F22 Sr5 Zr3 (P2₁2₁2) | r2SCAN | largest Pockels coefficient: 0.41 pm/V | largest n3r: 1.56 pm/V | largest n3r over the permittivity along the field: 0.16 pm/V